Computed values

Task: estimate the PBE0-D3(BJ)/SMD//B3LYP-D4 result for HF$_{2}$⁻ cleavage of Si-C in SiF$_{3}$-CH$_{2}$OH(aq), a cluster model of a low-κ film as made or after plasma (3 further explicit waters, etchant at 1 mol/L, associative path) (remark: this method missed its lab check; the change with temperature is unreliable).
Answer: log10 of the Eyring rate per bond in s⁻¹ (80 °C, 1 mol/L of etchant) -3.9

Task: estimate the LC-ωPBE-D3(BJ)/SMD//B3LYP-D4 result for the Si-Si cleavage reaction between F⁻(aq) and the SiH$_{2}$F-SiH$_{3}$ cluster model of silicon (3 further explicit waters, etchant at 1 mol/L, associative path) (remark: this method missed its lab check; the change with temperature is unreliable; rough, as its top isn't a saddle).
Answer: log10 of the Eyring rate per bond in s⁻¹ (80 °C, 1 mol/L of etchant) -0.8

Q: What does DLPNO-CCSD(T)/CBS//B3LYP-D4 plus ωB97M-V/SMD solvation give for Ge–Si bond cleavage in GeH$_{2}$(SiH$_{3}$)-SiH$_{3}$ (a cluster model of SiGe) by HF$_{2}$⁻ in aqueous solution (no further explicit waters, etchant at 1 mol/L, direct path with no adduct) (remark: this method missed its lab check; the change with temperature is unreliable; with so few waters the barrier may be far off; ωB97M-V's barriers for Ge and SiGe are far above those from measured etch rates)?
A: The log10 of the Eyring rate per bond in s⁻¹ (80 °C, 1 mol/L of etchant) is -11.0.

Q: What does r²SCAN-D4/SMD//B3LYP-D4 give for the Si-H bond of SiH$_{2}$(SiH$_{3}$)-H, a cluster model of Si, cleaved in water by HF$_{2}$⁻ with NH$_{4}$⁺ (3 further explicit waters, etchant at 1 mol/L, its parts already together, associative path) (remark: this method missed its lab check; the change with temperature is unreliable)?
A: The log10 of the Eyring rate per bond in s⁻¹ (80 °C, 1 mol/L of preassociated etchant) is 1.2.

Task: estimate the PBE0-D3(BJ)/SMD//B3LYP-D4 result for the breaking of the Al-O bond in a cluster model of Al2O3, AlCl2(H2O)-OAl(OH)2(H2O), on reaction with F⁻ in the aqueous phase (3 additional explicit H₂O, etchant at 1 mol L⁻¹, path starting with binding of the new group at the metal center) (remark: this method missed its lab check; the change with temperature is unreliable; the metal has fewer neighbors than in many solids, so may react far more easily than its film; the metal may hold too few waters; ωB97M-V's barriers on metals are below measured ones; forms with a further bridge, which can be much lower, were left out).
Answer: log10 of the Eyring rate per bond in s⁻¹ (80 °C, 1 mol/L of etchant) 7.0

Task: estimate the PBE0-D3(BJ)/SMD//B3LYP-D4 result for the aqueous cleavage of the Si-N bond of Si(OH)3-NH2 (a cluster model of silicon nitride) by HF (1 further explicit water, etchant at 1 mol/L, associative path) (remark: this method missed its lab check; the change with temperature is unreliable; another of the molecules may react from a side branch more easily; ωB97M-V's Si-N barriers are far below those from measured etch rates).
Answer: log10 of the Eyring rate per bond in s⁻¹ (80 °C, 1 mol/L of etchant) 7.4

Task: estimate the r²SCAN-D4/SMD//B3LYP-D4 result for H$_{3}$O⁺-mediated Ge–O bond hydrolysis in Ge(OH)–OGeOH (GeO cluster model) in aqueous solution (3 further explicit waters, etchant at 1 mol/L, associative path) (remark: this method missed its lab check; the change with temperature is unreliable).
Answer: log10 of the Eyring rate per bond in s⁻¹ (80 °C, 1 mol/L of etchant) 7.6 and log10 of the Eyring rate per bond in s⁻¹ (160 °C, 1 mol/L of etchant) 6.8

Task: estimate the r²SCAN-D4/SMD//B3LYP-D4 result for the aqueous cleavage of the Si-As bond of SiH2(OH)-AsH2 (a cluster model of arsenic-doped silicon) by F⁻ with NH4⁺ (3 further explicit waters, etchant at 1 mol/L, its parts already together, associative path) (remark: this method missed its lab check; the change with temperature is unreliable).
Answer: log10 of the Eyring rate per bond in s⁻¹ (80 °C, 1 mol/L of preassociated etchant) 5.7

Task: estimate the ωB97M-V/C-PCM//B3LYP-D4 result for the aqueous cleavage of the Si-O bond of SiF3-OSn(OH)3 (a cluster model of a silicate of Sn) by H3PO4 (3 further explicit waters, etchant at 1 mol/L, associative path) (remark: this method missed its lab check; the change with temperature is unreliable; the metal has fewer neighbors than in many solids, so may react far more easily than its film; the metal may hold too few waters; forms with a further bridge, which can be much lower, were left out).
Answer: log10 of the Eyring rate per bond in s⁻¹ (80 °C, 1 mol/L of etchant) 5.2 and log10 of the Eyring rate per bond in s⁻¹ (160 °C, 1 mol/L of etchant) 6.6

Task: estimate the LC-ωPBE-D3(BJ)/SMD//B3LYP-D4 result for aqueous-phase oxidation by peroxyacetic acid of the Si-Si bond in silicon modeled as a SiF$_{3}$-Si(OH)$_{3}$ cluster (3 further explicit waters, etchant at 1 mol/L, multistep oxidation) (remark: this method missed its lab check; the change with temperature is unreliable).
Answer: log10 of the Eyring rate per bond in s⁻¹ (80 °C, 1 mol/L of etchant) 3.1

Q: What does PBE0-D3(BJ)/SMD//B3LYP-D4 give for the oxidation by HO$_{2}$⁻(aq) of the Si-C bond of the Si(OSiH$_{3}$)$_{2}$(OH)-CH$_{3}$ cluster, a model of low-k organosilicate (3 further explicit waters, etchant at 1 mol/L, multistep oxidation) (remark: this method missed its lab check; the change with temperature is unreliable)?
A: The log10 of the Eyring rate per bond in s⁻¹ (80 °C, 1 mol/L of etchant) is -4.8.

Task: estimate the ωB97M-V/C-PCM//B3LYP-D4 result for the aqueous cleavage of the Ti-N bond of Ti(OOH)(OH)2-NHTi(OH)3 (a cluster model of titanium nitride in peroxide) by HF2⁻ (3 further explicit waters, etchant at 1 mol/L, a path on which the metal first binds the new group) (remark: this method missed its lab check; the change with temperature is unreliable; a structure keeps a stray imaginary mode; rough, as its top isn't a saddle; the metal has fewer neighbors than in many solids, so may react far more easily than its film; the metal may hold too few waters; ωB97M-V's barriers on metals are below measured ones; forms with a further bridge, which can be much lower, were left out).
Answer: log10 of the Eyring rate per bond in s⁻¹ (80 °C, 1 mol/L of etchant) 10.4

Task: estimate the ωB97M-V/C-PCM//B3LYP-D4 result for Ge-Si bond breaking by H2O in the water-solvated Ge(SiH$_{3}$)(OH)$_{2}$-SiH$_{3}$ cluster model of SiGe (no further explicit waters, etchant at 1 mol/L, direct path with no adduct) (remark: this method missed its lab check; the change with temperature is unreliable; ωB97M-V's barriers for Ge and SiGe are far above those from measured etch rates).
Answer: log10 of the Eyring rate per bond in s⁻¹ (80 °C, in pure water) -15.1 and log10 of the Eyring rate per bond in s⁻¹ (160 °C, in pure water) -10.7

Task: estimate the ωB97M-V/C-PCM//B3LYP-D4 result for aqueous-phase Si–H bond breaking induced by HF$_{2}$⁻ in the SiH(GeH$_{3}$)(OH)–H cluster representing SiGe (3 further explicit waters, etchant at 1 mol/L, associative path) (remark: this method missed its lab check; the change with temperature is unreliable).
Answer: log10 of the Eyring rate per bond in s⁻¹ (80 °C, 1 mol/L of etchant) 3.2

Q: What does PBE0-D3(BJ)/SMD//B3LYP-D4 give for Si-B bond cleavage of the [SiF$_{3}$-BH$_{3}$]⁻ cluster (model of Si:B) by HF$_{2}$⁻ (aq) (3 further explicit waters, etchant at 1 mol/L, associative path) (remark: this method missed its lab check; the change with temperature is unreliable; continuum solvation is poor at so high a charge)?
A: The log10 of the Eyring rate per bond in s⁻¹ (80 °C, 1 mol/L of etchant) is -4.7.

Q: What does PBE0-D3(BJ)/SMD//B3LYP-D4 give for wet-etch acid hydrolysis of the Si-C bond of SiF$_{3}$-CH$_{2}$OH by H$_{3}$O⁺ in water (cluster model of a low-κ film as made or after plasma) (3 further explicit waters, etchant at 1 mol/L, associative path) (remark: this method missed its lab check; the change with temperature is unreliable; probably too high, as the hydronium must stay beside the bond)?
A: The log10 of the Eyring rate per bond in s⁻¹ (80 °C, 1 mol/L of etchant) is -12.8 and the log10 of the Eyring rate per bond in s⁻¹ (160 °C, 1 mol/L of etchant) is -10.1.

Task: estimate the ωB97M-V/C-PCM//B3LYP-D4 result for the aqueous oxidation of the SiF$_{2}$-Si back bond at an edge site of an H-capped Si10 cluster modelling silicon (100), by H$_{2}$O$_{2}$ with HF (3 further explicit waters, etchant at 1 mol/L, its parts already together, multistep oxidation) (remark: this method missed its lab check; the change with temperature is unreliable).
Answer: log10 of the Eyring rate per bond in s⁻¹ (80 °C, 1 mol/L of preassociated etchant) 0.5

Q: What does r²SCAN-D4/SMD//B3LYP-D4 give for the oxidative attack of aqueous H$_{2}$O$_{2}$, together with HCl, on the Ge–Si bond of the SiGe model cluster Ge(SiH$_{3}$)$_{3}$-SiH$_{3}$ (3 further explicit waters, etchant at 1 mol/L, its parts already together, one-step oxidation) (remark: this method missed its lab check; the change with temperature is unreliable; ωB97M-V's barriers for Ge and SiGe are far above those from measured etch rates)?
A: The log10 of the Eyring rate per bond in s⁻¹ (80 °C, 1 mol/L of preassociated etchant) is -1.4.

Task: estimate the PBE0-D3(BJ)/SMD//B3LYP-D4 result for rupture of the Si–O linkage of Si(CH$_{2}$Cl)(CH$_{3}$)$_{2}$–OSiH$_{3}$ by aqueous HF, as a cluster model of a silylated oxide or low-k film (3 further explicit waters, etchant at 1 mol/L, associative path) (remark: this method missed its lab check; the change with temperature is unreliable).
Answer: log10 of the Eyring rate per bond in s⁻¹ (80 °C, 1 mol/L of etchant) -4.3

Q: What does ωB97M-V/SMD//B3LYP-D4 give for the B(NH$_{2}$)(OH)–NHB(NH$_{2}$)$_{2}$ cluster model of boron nitride with its B–N bond cleaved by HF plus H$_{3}$O⁺ in aqueous solution (3 further explicit waters, etchant at 1 mol/L, its parts already together, associative path) (remark: this method missed its lab check; the change with temperature is unreliable; probably overstates the barrier, as another protonated group would leave first; rough, as its top isn't a saddle)?
A: The log10 of the Eyring rate per bond in s⁻¹ (80 °C, 1 mol/L of preassociated etchant) is 2.8.

Q: What does ωB97M-V/C-PCM//B3LYP-D4 give for the aqueous cleavage of the Si-N bond of SiH(OH)$_{2}$-NHSiH$_{3}$ (a cluster model of silicon nitride) by the HO$_{2}$⁻ anion with its O-O bond intact (3 further explicit waters, etchant at 1 mol/L, associative path) (remark: this method missed its lab check; the change with temperature is unreliable; ωB97M-V's Si-N barriers are far below those from measured etch rates)?
A: The log10 of the Eyring rate per bond in s⁻¹ (80 °C, 1 mol/L of etchant) is 6.8.

Task: estimate the LC-ωPBE-D3(BJ)/SMD//B3LYP-D4 result for the aqueous cleavage of the Si-C bond of Si(OH)2-CH2 in the ring Si(OH)2CH2(SiH2CH2) (a cluster model of SiC or SiCO) by acid hydrolysis with H3O⁺ (3 further explicit waters, etchant at 1 mol/L, direct path with no adduct) (remark: this method missed its lab check; the change with temperature is unreliable; probably too high, as the hydronium must stay beside the bond).
Answer: log10 of the Eyring rate per bond in s⁻¹ (80 °C, 1 mol/L of etchant) -6.1 and log10 of the Eyring rate per bond in s⁻¹ (160 °C, 1 mol/L of etchant) -4.4

Q: What does LC-ωPBE-D3(BJ)/SMD//B3LYP-D4 give for cleavage of the Ge-Ge linkage in Ge(OGeH$_{3}$)$_{2}$(GeH$_{3}$)-GeH$_{3}$, a cluster model of Ge beneath its native oxide, by aqueous HF$_{2}$⁻ (3 further explicit waters, etchant at 1 mol/L, direct path with no adduct) (remark: this method missed its lab check; the change with temperature is unreliable; ωB97M-V's barriers for Ge and SiGe are far above those from measured etch rates)?
A: The log10 of the Eyring rate per bond in s⁻¹ (80 °C, 1 mol/L of etchant) is -9.6.

Task: estimate the ωB97M-V/C-PCM//B3LYP-D4 result for aqueous-phase rupture of the Sn–N linkage in Sn(OH)$_{3}$-NHSn(OH)$_{3}$, a molecular model of surface-oxidised tin nitride, by H$_{2}$O$_{2}$ whose O–O bond stays unbroken (3 further explicit waters, etchant at 1 mol/L, a path on which the metal first binds the new group) (remark: this method missed its lab check; the change with temperature is unreliable; the metal has fewer neighbors than in many solids, so may react far more easily than its film; the metal may hold too few waters; ωB97M-V's barriers on metals are below measured ones; forms with a further bridge, which can be much lower, were left out).
Answer: log10 of the Eyring rate per bond in s⁻¹ (80 °C, 1 mol/L of etchant) 3.8